Calculated properties

## the gas-phase reaction ZnH(CF3) → Zn(CF3) + H
PBE0-D3(BJ) results
BDE at 298 K: 313.1 kJ mol⁻¹
ΔS(298 K, 1 bar) for the reaction: 117 J/(mol K)

## the gas-phase reaction Bi(nPr)Cl2 → BiCl2 + nPr
ωB97M(2)//PBE0-D3(BJ) results
remark: not checked against measurements
BDE at 298 K: 209.9 kJ mol⁻¹

## the gas-phase reaction MoO2Cl2 → MoOCl2 + O
ωB97M-V//PBE0-D3(BJ) results
remark: not checked against measurements; unsure, as CCSD(T) disagrees
BDE at 298 K: 561.7 kJ mol⁻¹
ΔrG (298 K, 1 bar): 514 kJ mol⁻¹
ΔrG (500 K, 1 bar): 482 kJ mol⁻¹
ΔrG (700 K, 1 bar): 450 kJ mol⁻¹

## gas-phase reaction AlMeCl2(OMe2) → AlMeCl2 + Me2O
ωB97M-V//PBE0-D3(BJ) results
remark: this method missed its lab check
BDE at 298 K: 117.1 kJ mol⁻¹
ΔrG (298 K, 1 bar): 70 kJ mol⁻¹
ΔrG (500 K, 1 bar): 38 kJ mol⁻¹
ΔrG (700 K, 1 bar): 7 kJ mol⁻¹

## gas-phase reaction Al(SiMe3)Cl2 → AlCl2 + SiMe3
PBE0-D3(BJ) results
remark: not checked against measurements
BDE at 298 K: 289.0 kJ mol⁻¹
ΔS(298 K, 1 bar) for the reaction: 162 J/(mol K)

## the gas-phase reaction AlMe3(NH2Me) → AlMe3 + MeNH2
ωB97M-V//PBE0-D3(BJ) results
remark: this method missed its lab check
BDE at 298 K: 109.5 kJ mol⁻¹
ΔrG (298 K, 1 bar): 61 kJ mol⁻¹
ΔrG (500 K, 1 bar): 29 kJ mol⁻¹
ΔrG (700 K, 1 bar): -2 kJ mol⁻¹

## the gas-phase reaction Ga(NEt2) → Ga + NEt2
ωB97M-V//PBE0-D3(BJ) results
remark: not checked against measurements
BDE at 298 K: 296.3 kJ mol⁻¹
ΔrG (298 K, 1 bar): 256 kJ mol⁻¹
ΔrG (500 K, 1 bar): 228 kJ mol⁻¹
ΔrG (700 K, 1 bar): 200 kJ mol⁻¹

## gas-phase reaction P(SiMe3)Cl2 → PCl2 + SiMe3
ωB97M-V//PBE0-D3(BJ) results
BDE at 298 K: 289.8 kJ mol⁻¹
ΔrG (298 K, 1 bar): 237 kJ mol⁻¹
ΔrG (500 K, 1 bar): 200 kJ mol⁻¹
ΔrG (700 K, 1 bar): 163 kJ mol⁻¹

## gas-phase reaction SiHCl3 → SiHCl2 + Cl
r2SCAN-D4//PBE0-D3(BJ) results
BDE at 298 K: 448.8 kJ mol⁻¹

## gas-phase reaction Mo(iBu)Cl5 → MoCl5 + iBu
PBE0-D3(BJ) results
BDE at 298 K: 54.0 kJ mol⁻¹
ΔS(298 K, 1 bar) for the reaction: 209 J/(mol K)

## gas-phase reaction WCl5(OiPr) → WCl5 + OiPr
CCSD(T)//PBE0-D3(BJ) results
remark: not checked against measurements; spin-orbit coupling is treated only roughly
BDE at 298 K: 292.6 kJ mol⁻¹

## gas-phase reaction TiCp(OEt)3 → TiCp(OEt)2 + OEt
r2SCAN-D4//PBE0-D3(BJ) results
remark: not checked against measurements
BDE at 298 K: 355.7 kJ mol⁻¹

## gas-phase reaction YI3 → YI2 + I
CCSD(T)//PBE0-D3(BJ) results
remark: not checked against measurements
BDE at 298 K: 374.5 kJ mol⁻¹

## the gas-phase reaction MoCl(NMe2)4 → Mo(NMe2)4 + Cl
PBE0-D3(BJ) results
remark: the functionals disagree widely
BDE at 298 K: 294.2 kJ mol⁻¹
ΔS(298 K, 1 bar) for the reaction: 116 J/(mol K)

## gas-phase reaction Mo(CO)5(OH2) → Mo(CO)4(OH2) + CO
r2SCAN-D4//PBE0-D3(BJ) results
remark: this method missed its lab check
BDE at 298 K: 152.6 kJ mol⁻¹

## the gas-phase reaction Se(SH)2 → Se(SH) + SH
ωB97M-V//PBE0-D3(BJ) results
remark: not checked against measurements
BDE at 298 K: 213.5 kJ mol⁻¹
ΔrG (298 K, 1 bar): 169 kJ mol⁻¹
ΔrG (500 K, 1 bar): 139 kJ mol⁻¹
ΔrG (700 K, 1 bar): 110 kJ mol⁻¹

## gas-phase reaction TeMe(nPr) → TeMe + nPr
CCSD(T)//PBE0-D3(BJ) results
remark: spin-orbit coupling is treated only roughly
BDE at 298 K: 217.7 kJ mol⁻¹

## gas-phase reaction SiH3(OtBu) → SiH2(OtBu) + H
ωB97M-V//PBE0-D3(BJ) results
BDE at 298 K: 388.6 kJ mol⁻¹
ΔrG (298 K, 1 bar): 353 kJ mol⁻¹
ΔrG (500 K, 1 bar): 328 kJ mol⁻¹
ΔrG (700 K, 1 bar): 302 kJ mol⁻¹

## the gas-phase reaction FeCpEt(CO)2 → FeCpEt(CO) + CO
PBE0-D3(BJ) results
remark: this method missed its lab check; a ground state's spin is unsure
BDE at 298 K: 137.5 kJ mol⁻¹
ΔS(298 K, 1 bar) for the reaction: 148 J/(mol K)

## the gas-phase reaction TeMe(hmds) → TeMe + hmds, hmds: bis(trimethylsilyl)amido
ωB97M(2)//PBE0-D3(BJ) results
remark: not checked against measurements; spin-orbit coupling is treated only roughly
BDE at 298 K: 250.1 kJ mol⁻¹

## gas-phase reaction W(CO)5(thf) → W(CO)4(thf) + CO, thf: tetrahydrofuran
r2SCAN-D4//PBE0-D3(BJ) results
remark: this method missed its lab check
BDE at 298 K: 173.8 kJ mol⁻¹

## the gas-phase reaction Ti(iPr)4 → Ti(iPr)3 + iPr
ωB97M(2)//PBE0-D3(BJ) results
BDE at 298 K: 243.1 kJ mol⁻¹

## the gas-phase reaction TaHCl4 → TaHCl3 + Cl
r2SCAN-D4//PBE0-D3(BJ) results
BDE at 298 K: 398.5 kJ mol⁻¹

## gas-phase reaction MnCp(CO)2(PH3) → MnCp(CO)2 + PH3
ωB97M-V//PBE0-D3(BJ) results
remark: this method missed its lab check; unsure, as CCSD(T) disagrees; a ground state's spin is unsure
BDE at 298 K: 135.3 kJ mol⁻¹
ΔrG (298 K, 1 bar): 83 kJ mol⁻¹
ΔrG (500 K, 1 bar): 47 kJ mol⁻¹
ΔrG (700 K, 1 bar): 12 kJ mol⁻¹

## gas-phase reaction BH2Et → BH2 + Et
CCSD(T)//PBE0-D3(BJ) results
remark: not checked against measurements
BDE at 298 K: 421.9 kJ mol⁻¹

## the gas-phase reaction Si(NHiPr)(OMe)3 → Si(OMe)3 + NHiPr
CCSD(T)//PBE0-D3(BJ) results
remark: not checked against measurements
BDE at 298 K: 462.6 kJ mol⁻¹

## gas-phase reaction PbF2 → PbF + F
r2SCAN-D4//PBE0-D3(BJ) results
remark: spin-orbit coupling is treated only roughly
BDE at 298 K: 434.8 kJ mol⁻¹

## gas-phase reaction SnMeCl3 → SnMeCl2 + Cl
r2SCAN-D4//PBE0-D3(BJ) results
BDE at 298 K: 362.0 kJ mol⁻¹

## gas-phase reaction SiBr4 → SiBr3 + Br
CCSD(T)//PBE0-D3(BJ) results
BDE at 298 K: 366.7 kJ mol⁻¹

## gas-phase reaction AuCl(C2Me2) → AuCl + butyne, C2Me2: 2-butyne, butyne: 2-butyne
ωB97M(2)//PBE0-D3(BJ) results
remark: this method missed its lab check
BDE at 298 K: 203.0 kJ mol⁻¹

## the gas-phase reaction BH3(NH3) → BH3 + NH3
ωB97M-V//PBE0-D3(BJ) results
remark: this method missed its lab check
BDE at 298 K: 117.4 kJ mol⁻¹
ΔrG (298 K, 1 bar): 75 kJ mol⁻¹
ΔrG (500 K, 1 bar): 46 kJ mol⁻¹
ΔrG (700 K, 1 bar): 17 kJ mol⁻¹

## gas-phase reaction SiMe3(OEt) → SiMe2(OEt) + Me
PBE0-D3(BJ) results
BDE at 298 K: 376.0 kJ mol⁻¹
ΔS(298 K, 1 bar) for the reaction: 170 J/(mol K)